First-principles data

According to RPBE, the Pd2As3P (10-11) surface (space group No. 148) has an energy of H2's fragments side by side in RPBE of 0.33 eV.